AlH6LiMg (P321, No. 150); DFT-r2SCAN; D_calc 1.35 g/cm³; energy relative to competing phases -12 meV per atom; cohesive energy of the solid 2.57 eV atom⁻¹
Cu2NiO6Te (Ibca, No. 73); r²SCAN+U+rVV10; D_calc 6.30 g/cm³; energy relative to competing phases 14 meV per atom
Lu2PbS4 (Pnma, No. 62); DFT-r2SCAN; D_calc 6.91 g/cm³; energy relative to competing phases -10 meV per atom; cohesive energy of the solid 5.19 eV atom⁻¹ [experiment: Lu2PbS4 (phase not stated): density 6.964 g/cm³ (orthorhombic, X-ray density)]
BaMg2P2 (P-3m1); r²SCAN+rVV10; D_calc 3.31 g/cm³; energy relative to competing phases -120 meV per atom; cohesive energy of the solid 3.72 eV atom⁻¹
CoSnZr (P-62m, No. 189); DFT-r2SCAN; D_calc 8.44 g/cm³; energy relative to competing phases 20 meV per atom; cohesive energy of the solid 5.00 eV atom⁻¹; N(EF) 0.22 per eV per atom
Li3Mg5GeSb3 (R3m); DFT-r2SCAN; D_calc 3.41 g/cm³; energy relative to competing phases 15 meV per atom; cohesive energy of the solid 2.67 eV atom⁻¹
Fe11O12 (P-1); r²SCAN+U; D_calc 5.63 g/cm³; energy relative to competing phases 40 meV per atom
SiW2 (I4/mcm, No. 140); DFT-r2SCAN; D_calc 15.20 g/cm³; cohesive energy of the solid 7.00 eV atom⁻¹; N(EF) 0.537 per eV per atom
Ba2CuIrO6 (I4/m, No. 87); DFT-r2SCAN; D_calc 7.81 g/cm³; energy relative to competing phases 14 meV per atom; cohesive energy of the solid 5.01 eV atom⁻¹
Al3Ti4 (P6/mmm, No. 191); r²SCAN+rVV10; D_calc 4.02 g/cm³; energy relative to competing phases 5 meV per atom; cohesive energy of the solid 4.81 eV atom⁻¹; N(EF) 0.51 per eV per atom
CoMn3P4 (Pm, No. 6); DFT-r2SCAN; D_calc 5.97 g/cm³; energy relative to competing phases 25 meV per atom; cohesive energy of the solid 4.04 eV atom⁻¹; N(EF) 0.23 per eV per atom
HfBe5 (P6/mmm); DFT-r2SCAN; D_calc 6.11 g/cm³; energy relative to competing phases -20 meV per atom; cohesive energy of the solid 4.49 eV atom⁻¹; N(EF) 0.25 per eV per atom [experiment: density 6.006 g/cm³ (X-ray density)]
BCoMn (Fmmm, No. 69); DFT-r2SCAN; D_calc 7.58 g/cm³; energy relative to competing phases 152 meV per atom; cohesive energy of the solid 4.94 eV atom⁻¹; N(EF) 0.35 per eV per atom
AgF8Hg2Y (I-4m2, No. 119); DFT-r2SCAN; D_calc 7.32 g/cm³; energy relative to competing phases 27 meV per atom; cohesive energy of the solid 3.72 eV atom⁻¹
Cs2Mg2Te3 (C2/m, No. 12); r²SCAN+rVV10; D_calc 4.14 g/cm³; energy relative to competing phases 37 meV per atom; cohesive energy of the solid 3.03 eV atom⁻¹
O6Pb2TiZr (I4mm, No. 107); DFT-r2SCAN; D_calc 7.94 g/cm³; energy relative to competing phases 30 meV per atom; cohesive energy of the solid 5.90 eV atom⁻¹